Calculated properties

| formula | space group | case | functional | remark | result |
|---|---|---|---|---|---|
| Si(100)-(2×1), with one F on each dimer atom | - | etch step (*Si)2(*SiF)SiF + H2O(g) → (*Si)2SiF(OH) + *SiHF (H2O breaking the Si-Si dimer bond), 1.18 nm² cell | transition-state theory on rev-vdW-DF2//r2SCAN+rVV10 | r2SCAN+rVV10 missed its lab check on barriers | log base 10 of the per-second reaction rate constant of the adsorbed species at 25 °C -6.3; log base 10 of the per-second reaction rate constant of the adsorbed species at 250 °C 1.6; log base 10 of the per-second reaction rate constant of the adsorbed species at 600 °C 5.8 |
| GaN | - | (Fe_Ga–Li_Ga) defect complex, charge 0, spin 5/2, about C1 symmetry, nucleus: Ga with 4 N at 1.93 to 1.95 Å, 5.54 Å from the atom with the most spin | PBEsol on HSE06 geometries | the ground state is unsure; may be spin-contaminated; not a gapped ground state in this method; the isotropic part lacks core polarization | isotropic hf interaction constant a of ⁶⁹Ga -13.9 MHz; Ga-69 dipolar hyperfine constant A_dip (A∥ = A_iso + 2A_dip) 0.44 MHz |
| the reaction CH3OH* → CH2OH* + H* on Ru(0001) precovered with 5.9 O per nm² | - | 1.02 nm² cell | r2SCAN+rVV10//rev-vdW-DF2 | not checked against measurements | ΔE_rxn (species adsorbed separately) 0.54 eV |
| InGaZnO4 | P2/m | (N_O–N_O) defect complex, Ga and Zn ordered in rows, charge +2, spin 1, on the O site with 2 Ga and 2 Zn at a mean 1.99 Å and the O site with 3 In and 1 Zn at a mean 2.12 Å, about C1 symmetry, nucleus: N with 1 N at 1.29 Å, 1 Ga at 2.00 Å and 2 Zn at 2.08 to 2.19 Å, part of the defect, 1.29 Å from the atom with the most spin | r2SCAN on HSE06 geometries | the ground state is unsure | ¹⁴N quadrupole coupling constant e²qQ/h 1.37 MHz; spin-up minus spin-down electron count in the atom's Voronoi cell 0.668 electrons |
| clean (110) face of InSb | - | reaction CBr4(g) → CBr3* + Br* (dissociative adsorption; CBr3 goes to the Sb atom and Br to the In atom) at two bonded surface atoms (bare In and bare Sb), 1.80 nm² simulation cell | transition-state theory on rev-vdW-DF2//r2SCAN+rVV10 | r2SCAN+rVV10 missed its lab check on barriers; its electronic state is in doubt | log10 of the rate in s⁻¹ per unoccupied site for gas-phase reactant at 1 Torr crossing the barrier at 300 °C 2.6; log10 of the rate in s⁻¹ per unoccupied site for gas-phase reactant at 1 Torr crossing the barrier at 400 °C 2.6; log10 of the rate in s⁻¹ per unoccupied site for gas-phase reactant at 1 Torr crossing the barrier at 500 °C 2.6; log10[k(300 °C)/s⁻¹], starting from an intermediate 7.0; log10[k(400 °C)/s⁻¹], starting from an intermediate 7.8; log10[k(500 °C)/s⁻¹], starting from an intermediate 8.4 |
| pristine MgO(100) | - | ordered monolayer of the carboxylic acid C7H6O2 (R-COOH → RCOO* + H*, R = phenyl, H* on a surface anion), surface density 3.79 molecules per nm², 2 in each cell | BEEF-vdW on rev-vdW-DF2 geometries | not checked against measurements | monolayer formation energy per molecule from the uncoated substrate and the vapor (negative values favorable) -1.60 eV |
| reaction SiH(CH3)3* → SiH(CH3)2* + CH3* on Ir(111) precovered with 1.9 hfac per nm² | - | 1.61 nm² cell, hfac: hexafluoroacetylacetonate | rev-vdW-DF2 | this method missed its lab check on clean surfaces' barriers; the barrier may be too high, as the path starts above the reactants' lowest state; the clean surface's value is doubtful; the clean surface's cell may differ in width; further bonds break past the saddle | transition-state destabilization relative to the clean surface, both energies referenced to the gas (positive = less stable) 0.71 eV |
| H2 adsorbed on Si-terminated tetragonal WSi2(112) precovered with 9.6 Cl per nm² | - | 1.24 nm² cell | r2SCAN+rVV10//rev-vdW-DF2 | the same calculation in rev-vdW-DF2 missed its lab check on clean surfaces; a stray imaginary mode, so a lower structure may lie near; the surface itself rearranges; the layer rearranges into a lower form than its reference; the search may have missed a lower arrangement of the layer; may include a further rebuilding of the surface | adsorption energy (negative values indicate binding) -0.03 eV; shift in adsorption energy vs. the clean surface (positive if weaker) 0.02 eV |
| rutile SnO2 | P4_2/mnm | (F_O–N_O) defect complex, defect charge +1, electron spin 1/2, point symmetry close to C_2v | DFT-HSE06 | - | total spin population on the F atoms 0.00 electrons; total spin population on the N atoms 0.94 electrons; total spin population on the O atoms 0.09 electrons; total spin population on the Sn atoms -0.02 electrons |
| Ce-substituted perovskite SrZrO3 (1 Ce on Zr sites per 8 formula units) | - | P-1, stress-free, axes apc ≤ bpc ≤ cpc | DFT (LDA) | not checked against measurements | a-axis lattice constant 4.070 Å; unit-cell dimension b 4.081 Å; lattice parameter c 4.084 Å; volume per f.u. 67.83 Å3; average inter-octahedral bond angle at the shared anions 152.7 degrees; max(abs(α − 90°), abs(β − 90°), abs(γ − 90°)) 0.8 degrees |
| the reaction Si(CH3)2(CHCH2)* → Si(CH3)(CHCH2)* + CH3* on Al/Cu-terminated θ-CuAl2(101) | - | - | harmonic transition-state theory on rev-vdW-DF2 | this method missed its lab check on barriers; the surface itself rearranges | log10 of the reverse rate constant in s⁻¹ at 300 °C, per site at unit coverages 7.6 |
| pristine tantalum (110) substrate | - | F atom (bonded to 3 Ta of the surface; one of 2 alike) of reacted XeF2 (split into Xe (with no bond to the surface) and 2 × F (on Ta)), adsorbate coverage of 0.81 per nm² | PBEsol ΔSCF on r2SCAN+rVV10 geometries | not checked against measurements; other products may be lower | ΔBE(F 1s) vs. F bonded to Xe in XeF2(g) (adsorbate-free surface work function Φ added) -1.14 eV |
| NbN | P-6m2 | Bi_N, element-rich limits at μi = μi(pure element) or where a vacancy formation energy reaches zero, other compounds neglected | optB86b-vdW on r2SCAN geometries | not checked against measurements | defect formation energy of dissolved Bi, Nb-rich chemical potentials, bulk Bi reference 9.82 eV; defect formation energy of dissolved Bi, N-rich chemical potentials, bulk Bi reference 12.49 eV |
| reaction Si3H8* → SiH3SiH2* + SiH3* on Si-terminated CoSi2(111) precovered with 6.3 CH2CHCH2 per nm² | - | periodic surface cell of 1.12 square nanometres | harmonic transition-state theory on r2SCAN+rVV10//rev-vdW-DF2 | the same calculation in rev-vdW-DF2 missed its lab check on clean surfaces' barriers; the surface itself rearranges; the layer rearranges into a higher form than its reference, and a lower one may exist; the search may have missed a lower arrangement of the layer; no saddle, and the path may rise further | log10 of the reverse rate constant in s⁻¹ at 300 °C, per site at unit coverages 5.1 |
| the reaction RhO(hfac)* → Rh(hfac)* + O* on Rh(100) | - | hfac: hexafluoroacetylacetonate | harmonic transition-state theory on rev-vdW-DF2 | this method missed its lab check on barriers; a bond is so stretched that an adsorbate may be little more than its pieces | log10 of the reverse rate constant in s⁻¹ at 300 °C, per site at unit coverages 9.4 |
| clean TiN(100) surface | - | Cl atom (bonded to Si, and to Ti of the surface; Cl-Si 2.35 Å, Cl-surface Ti 2.52 Å; one of 2 alike) of intact adsorbed SiMeCl3, adsorbate coverage of 0.86 per nm² | r2SCAN+rVV10 | at best metastable, as a reacted form is lower | vertical position with respect to the top non-H surface atom prior to adsorption 2.4 Å |
| sinoite (Si2N2O) | - | (F_O–P_Si) defect complex, charge +1, spin 1/2, about C1 symmetry, nucleus: P with 3 N at 1.64 to 1.65 Å, part of the defect and with the most spin | DFT-HSE06 | - | spin-up minus spin-down electron count in the atom's Voronoi cell 0.534 electrons; integrated s spin density inside the atomic PAW sphere 0.086 electrons; p contribution to the site's PAW-sphere spin magnetisation 0.232 electrons; integrated d spin density inside the atomic PAW sphere 0.033 electrons |
| one adsorbed Nb atom on the bare (100) surface of TiC | - | - | r2SCAN+rVV10 | - | nearest-neighbor C distance at the saddle point of the minimum-barrier hop 1.90 Å; height h at the TS of the most favorable hop, above the top atom of the clean surface 1.95 Å; Bader charge in the transition state (TS) of the easiest hop 0.60 e; absolute Hirshfeld spin moment of the adatom at the saddle point of the easiest hop 2.39 Bohr magnetons |
| MgZnO2:Nb (Pmc2₁, No. 26) with Nb substituting for 3.12% of the Zn (6.6×10²⁰ cm⁻³) | - | ordered-alloy model without spin-orbit coupling, periodic arrangement of neutral dopant atoms, undoped bulk r2SCAN cell dimensions | LAK on r2SCAN geometries | not checked against measurements | average energy above EV of the second-lowest majority-spin Nb d-derived level in the CB 5.01 eV; second-lowest majority-spin Nb d conduction-band level bottom above the VBM 4.88 eV; maximum energy of the second-lowest majority-spin Nb d level within the conduction band above the VBM 5.13 eV; electron occupancy of the next-to-lowest majority-spin Nb d level lying in the conduction band 0.0 %; Nb character of the second-lowest majority-spin Nb d resonance in the conduction band 59 % |
| W | Im-3m | molybdenum as a solute on the (110) face, unreconstructed vicinal (5 4 -1) surface, steps along [1-11], terrace width 11.6 Å, one Mo per 8.2 Å of step length, Mo adatom attached to the step | RPBE on rescaled PBEsol geometries | - | atomic magnetic moment of molybdenum 0.0 Bohr magnetons |
| ordered Hf0.5Zr0.5O2 | Pc | (C_O–Sr_Hf) defect complex, polar orthorhombic phase, Hf and Zr in alternate (001) planes, charge +1, spin 1/2, on the O site with 2 Hf and 2 Zr at a mean 2.19 Å, about C1 symmetry, nucleus: O with 1 Hf at 2.06 Å, 2 Zr at 2.11 to 2.26 Å and 1 Sr at 2.45 Å, 2.78 Å from the atom with the most spin | PBEsol on HSE06 geometries | this charge is never the stable one | ¹⁷O hyperfine coupling (Axx + Ayy + Azz)/3 -13.7 MHz; A_dip(¹⁷O) (A∥ = A_iso + 2A_dip) -5.55 MHz; spin-up minus spin-down electron count in the atom's Voronoi cell 0.040 electrons |
| the gas-phase oxidative addition IrCp + CH3OH → IrH(CH3O)Cp | - | - | PW6B95-D3(BJ)//ωB97X-D3(BJ) | the same calculation in ωB97M-V missed its lab check on activation energies; strong spin-orbit coupling is left out | ΔH‡(298 K) relative to separated reactants on the triplet surface -44.3 kJ mol⁻¹ |
| Al vacancy near the pseudomorphic Al0.5Ga0.5N/GaN(0001) interface | - | 6.0 Å into the Al0.5Ga0.5N from interface 2, the N face, (000-1), of GaN against Al0.5Ga0.5N, at a site bonded to 4 N, Fermi level at the VBM of GaN, against fcc Al | DFT-r2SCAN | one site in one model; a broken-symmetry spin state; not checked against measurements | defect formation energy in charge state +1 9.51 eV |
| reaction of Sn(N(CH3)2)4 with Si2H6 in the gas phase to give SnH(N(CH3)2)3 and CH3N(CH3)SiH2SiH3 | - | - | transition-state theory with Eckart tunneling on r2SCAN-D4//ωB97X-D3(BJ) | not checked against measurements | log10 of the high-pressure-limit rate constant (cm³ molecule⁻¹ s⁻¹) at 100 °C -19.1; log10 of the high-pressure-limit rate constant (cm³ molecule⁻¹ s⁻¹) at 200 °C -18.3; log10 of the high-pressure-limit rate constant (cm³ molecule⁻¹ s⁻¹) at 300 °C -17.7; log10 of the high-pressure-limit rate constant (cm³ molecule⁻¹ s⁻¹) at 400 °C -17.2 |
| amorphous indium-zinc oxide (1:1 In:Zn) | - | O atom (bonded to 2 In and 2 Zn; 3.58 Å from the defect) at interstitial H (charge +1; as a hydroxyl; nearest metals In at 2.6 Å, In at 2.6 Å, In at 2.8 Å, Zn at 2.9 Å and Zn at 3.1 Å) | HSE06 on r2SCAN geometries | such values missed their lab check; a learned potential made the glass | nuclear quadrupole coupling constant C_Q of ¹⁷O -3.12 MHz |
| amorphous gallium-zinc oxide (1:5 Ga:Zn) | - | O atom (bonded to 4 Zn; 3.57 Å from the defect) at interstitial H (charge -1; as H on metal; nearest metals Zn at 1.6 Å, Zn at 1.8 Å, Zn at 3.0 Å, Zn at 3.0 Å and Zn at 3.2 Å) | DFT-r2SCAN | not checked against measurements; a learned potential made the glass; usually not the lowest form at this charge; without the cell's charged background, about 0.2 eV higher per unit of positive charge; with the core hole its sign may differ | initial-state O 1s core-level binding energy shift relative to the O average in the defect-free film -0.28 eV; initial-state contribution to the O 1s binding energy shift, referenced to the same atom with no defect present -0.05 eV |
| pristine molybdenum (110) substrate | - | surface Mo atom (bonded to 10 Mo, and to C, O and S of the adsorbate; 0.1 Å above the adsorbate-free surface's top heavy atom) beside intact adsorbed COS, adsorbate coverage of 0.89 per nm² | PBEsol ΔSCF on r2SCAN+rVV10 geometries | its lab check passed, but had no case like this; partly dissociated, with a bond stretched by over 18%; at best metastable, as a reacted form is lower | Mo 3d5/2 core-level binding energy relative to EF (calibrated against one experimental peak) 227.86 eV; ΔBE(Mo 3d5/2) vs. the substrate peak -0.03 eV |
| gaseous In2(C6H12NO)2(Me)4 in the saturated vapor over solid In2(C6H12NO)2(Me)4 (C6H12NO has SMILES CC([O-])=NC(C)(C)C) | - | molecular crystal, space group P-1, hypothetical packing copied from the Al analogue | rev-vdW-DF2 | this method missed its lab check on differences between like compounds; melting and decomposition are ignored; this method overstates metal-organics' vapor pressures, on average over tenfold; this functional's sublimation energies depend on the pseudopotentials | mole fraction at T(P_vap = 1 Torr) 0.060 |
| hydrogenated silicon-rich silicon nitride (SRN, a-SiN:H, H atomic fraction 13%) represented by Si52N56H16 | - | reaction Si-H + NH3 → Si-NH2 + H2 of one molecule with one Si-H bond, at one 1.48 Å bond picked as typical, with the attacked Si bonded to H at 1.48, N at 1.75, N at 1.77 and Si at 2.41 Å, and the leaving H to 1 Si | r2SCAN+rVV10 | not checked against measurements; the glass is a bond-switching model; other bonds change too | relative energy ΔE of the reactant complex (free gas + empty glass = 0) -0.59 eV |
| pristine Al(111) slab | - | gain peak (mostly the antisymmetric C-H stretch of CH3 bonded to N) in the infrared difference spectrum (after less before, reacting groups only, field normal to the surface, 20 cm-1 line width) of the step SiMe3(NMe2) → SiMe3* + NMe2*, slab model with a cell area of 1.1 nm² | r2SCAN+rVV10 | not checked against measurements; the product may have lower forms | IR intensity gained per cell (single-line equivalent at equal height) 13 km/mol |
| hydroxylated monoclinic HfO2 (-111) facet with 2.3 terminal OH and 2.3 μ-OH groups per nm² | - | C atom (in C12H14Hf; bonded to 3 C and Hf; C-C 1.41 to 1.49 Å, C-Hf 2.62 Å) of the adsorbed product of the step O-H* + O-Hf(MeCp)2(OMe)* → (O)2Hf(MeCp)2* + MeOH (earlier: Hf(MeCp)2Me(OMe) binds at O-H and loses Me as CH4), adsorbate coverage of 0.76 per nm² | r2SCAN ΔSCF on r2SCAN+rVV10 geometries | not checked against measurements; the product may have lower forms | core-level C 1s binding-energy shift (relative to C bonded to 3 C and Hf in gaseous Hf(MeCp)2Me(OMe)) -0.16 eV |
| MFM capacitor at V = 0 (film: Pca21 Hf0.5Zr0.5O2 (001), both electrodes: Mo (110)) | - | 8 cation planes thick, ordered alloy, bcc Mo strained to fit the film, abrupt single-domain model, polarization counted from cubic fluorite, with 1/2 O added and 1/2 H added for each outermost cation at its top interface | TASK on r2SCAN+rVV10 geometries | not checked against measurements; such voltages were far off in lab checks, mostly with the wrong sign | Vbi at D = 0 (top electron barrier minus bottom) 0.13 V |